First-principles data

At the r2SCAN+rVV10 level, the zirconium niobium telluride ZrNbTe3 (No. 12) shows an elastic constant C46 of 2.3 GPa.
At the DFT-r2SCAN level, Fe2Pd7 intermetallic (No. 69) shows an elastic constant C44 of 91.4 GPa, an elastic constant C55 of 73.3 GPa and an elastic constant C66 of 97.4 GPa.
According to DFT-r2SCAN, RhPtZn4 intermetallic (No. 12) has an elastic constant C11 of 231 GPa, an elastic constant C12 of 152 GPa, an elastic constant C13 of 113 GPa, an elastic constant C22 of 187 GPa, an elastic constant C23 of 129 GPa and an elastic constant C33 of 233 GPa.
According to r2SCAN+rVV10, KYGeS4 (No. 4) has an elastic constant C44 of 9.9 GPa, an elastic constant C55 of 15.1 GPa, an elastic constant C66 of 17.9 GPa, an elastic constant C15 of -9.5 GPa, an elastic constant C25 of 0.0 GPa and an elastic constant C35 of 0.6 GPa.